the gas-phase reaction Ru(C2H5)Cp(CO) + Si(NH2)4 → RuH(NHSi(NH2)3)(C2H5)Cp(CO) (second reactant: a molecular model of an amino group; surface modeled: silicon nitride) was studied in PBE0-D3(BJ)//ωB97X-D3(BJ) (remark: not checked against measurements; a species has a lower, rearranged form), where its enthalpy of reaction at 298 K equals 67.3 kJ/mol. the gas-phase reaction BiH2(OMe) → BiH3 + HCHO was studied in ωB97M-V//PBE0-D3(BJ) (remark: not checked against measurements), where its reaction enthalpy at 298 K equals 78.7 kJ/mol, its ΔG_r at 298 K and 1 bar equals 37 kJ/mol, its ΔG_r at 500 K and 1 bar equals 8 kJ/mol and its ΔG_r at 700 K and 1 bar equals -20 kJ/mol. the gas-phase reaction Te(iPr)2 + HF → Te(iPr)F + C3H8 was studied in CCSD(T)//PBE0-D3(BJ) (remark: not checked against measurements), where its reaction enthalpy at 298 K equals 23.1 kJ/mol. Within PBE0-D3(BJ)//ωB97X-D3(BJ), the gas-phase oxidative addition Pt(CH3)2(CO) + HCl → PtH(CH3)2Cl(CO) (remark: the same calculation in ωB97M-V missed its lab check on transition metals' reaction enthalpies; a species has a lower, rearranged form) is found to have an enthalpy of reaction at 298 K of -42.3 kJ/mol. the gas-phase ligand exchange SnCl4 + Al(CH3)3 → Sn(CH3)Cl3 + Al(CH3)2Cl was studied in CCSD(T)//ωB97X-D3(BJ) (remark: not checked against measurements), where its enthalpy of reaction at 298 K equals -108.6 kJ/mol. the gas-phase reaction SiCl3N(C(CH3)(NCH3))(CH3) → SiCl3N(C(CH3)(N))(CH3) + CH3 was studied in optB88-vdW//PBE0-D3(BJ) (remark: not checked against measurements), where its reaction enthalpy at 298 K equals 348.4 kJ/mol. the gas-phase oxidative addition Pt(CH3)2(cod) + CH3OH → PtH(CH3O)(CH3)2(cod) (cod: 1,5-cyclooctadiene) was studied in PW6B95-D3(BJ)//ωB97X-D3(BJ) (remark: the same calculation in ωB97M-V missed its lab check on transition metals' reaction enthalpies; the path may end in a higher isomer of the product), where its enthalpy of reaction at 298 K equals 99.2 kJ/mol. Within PBE0-D3(BJ)//ωB97X-D3(BJ), the gas-phase protolysis WOCl4 + H2O2 → WO(OOH)Cl3 + HCl (remark: the same calculation in ωB97M-V missed its lab check on transition metals' reaction enthalpies) is found to have an enthalpy of reaction at 298 K of -7.4 kJ/mol. Within PW6B95-D3(BJ)//ωB97X-D3(BJ), the gas-phase ligand exchange Ti(N(CH3)2)2Cl2 + AlH3 → TiH(N(CH3)2)Cl2 + AlH2(N(CH3)2) (remark: not checked against measurements) is found to have an enthalpy of reaction at 298 K of 29.7 kJ/mol. Within PBE0-D3(BJ)//ωB97X-D3(BJ), the gas-phase ligand-exchange reaction Rh(CH2CHCH2)(CO)2 + AlH3 → RhH(CO)2 + AlH2(CH2CHCH2) (remark: not checked against measurements) is found to have an enthalpy of reaction at 298 K of 86.4 kJ/mol. the gas-phase reaction AlF3 + H2O2 → Al(OOH)F2 + HF was studied in CCSD(T)//ωB97X-D3(BJ), where its enthalpy of reaction at 298 K equals 21.9 kJ/mol. Within PBE0-D3(BJ), the gas-phase reaction AlH2(SiH3) → AlH + SiH4 (remark: not checked against measurements) is found to have a reaction enthalpy at 298 K of 126.4 kJ/mol and an entropy change of the reaction at 298 K and 1 bar of 90 J/(mol K). the gas-phase reaction Hf(CH3O)3Cp + cyclo[OSiH2OSiH2] → Hf(OSiH2OSiH2OCH3)(CH3O)2Cp (second reactant: a molecular model of a siloxane ring of two Si; surface modeled: silica) was studied in PW6B95-D3(BJ)//ωB97X-D3(BJ) (remark: not checked against measurements), where its enthalpy of reaction at 298 K equals -167.1 kJ/mol. the gas-phase reaction CrO2Cl2 + HCOOH → CrO2(HCOO)Cl + HCl was studied in CCSD(T)//ωB97X-D3(BJ) (remark: the same calculation in ωB97M-V missed its lab check on transition metals' reaction enthalpies), where its enthalpy of reaction at 298 K equals 31.4 kJ/mol. Within rev-vdW-DF2//PBE0-D3(BJ), the gas-phase reaction Al(C2H5)2(MeCp) → Al(C2H5)2 + MeCp (remark: not checked against measurements) is found to have a reaction enthalpy at 298 K of 303.6 kJ/mol. the gas-phase reaction Al(CH3CH(CH2)CH3)2(Me-amd) → AlH(CH3CH(CH2)CH3)(Me-amd) + CH3C(CH2)CH3 (Me-amd: N,N'-dimethylacetamidinate) was studied in rev-vdW-DF2//PBE0-D3(BJ) (remark: not checked against measurements), where its reaction enthalpy at 298 K equals 92.0 kJ/mol. Within ωB97M(2)//PBE0-D3(BJ), the gas-phase reaction InEt3 + H2S → InEt2(SH) + C2H6 (remark: not checked against measurements) is found to have a reaction enthalpy at 298 K of -138.7 kJ/mol. Within ωB97M(2)//PBE0-D3(BJ), the gas-phase reaction YMe3 + NH3 → YMe2(NH2) + CH4 (remark: not checked against measurements) is found to have a reaction enthalpy at 298 K of -128.8 kJ/mol. the gas-phase reaction CF3CHCHC(CF3)O → CF3CHCHCO + CF3 was studied in optB88-vdW//PBE0-D3(BJ) (remark: not checked against measurements), where its reaction enthalpy at 298 K equals 294.7 kJ/mol. Within PBE0-D3(BJ)//ωB97X-D3(BJ), the gas-phase reaction RuO4 + Si(OH)(NH2)3 → RuO3(OSi(NH2)3)(OH) (second reactant: a molecular model of a silanol on nitride; surface modeled: silicon nitride) (remark: not checked against measurements; a species has a lower, rearranged form) is found to have an enthalpy of reaction at 298 K of 86.0 kJ/mol. the gas-phase reaction Se(SiMe3)2 + HF → Se(SiMe3)F + SiHMe3 was studied in ωB97M-V//PBE0-D3(BJ) (remark: not checked against measurements), where its reaction enthalpy at 298 K equals 187.1 kJ/mol, its ΔG_r at 298 K and 1 bar equals 175 kJ/mol, its ΔG_r at 500 K and 1 bar equals 166 kJ/mol and its ΔG_r at 700 K and 1 bar equals 158 kJ/mol. Within PBE0-D3(BJ), the gas-phase reaction AlCpI2 → AlCpI + I (remark: not checked against measurements) is found to have a reaction enthalpy at 298 K of 305.3 kJ/mol and a Δ_rS(298 K, 1 bar) of 139 J/(mol K). the gas-phase oxidative addition MoCp(CO)(NO) + CH3OH → MoH(CH3O)Cp(CO)(NO) was studied in PW6B95-D3(BJ)//ωB97X-D3(BJ) (ωB97X-V for some structures) (remark: the same calculation in ωB97M-V missed its lab check on transition metals' reaction enthalpies), where its enthalpy of reaction at 298 K equals -78.5 kJ/mol. Within PBE0-D3(BJ), the gas-phase reaction MoO2(acac)2 + NH3 → MoO2(NH2)(acac) + Hacac (acac: acetylacetonato) (remark: not checked against measurements) is found to have a reaction enthalpy at 298 K of 58.1 kJ/mol and an entropy change of the reaction at 298 K and 1 bar of 55 J/(mol K).